tetragonal Mn2NbZr (space group P4/mmm, tetragonal), (110) face, 6.5 Å thick film
functional: PBEsol
work function Φ: 4.3 eV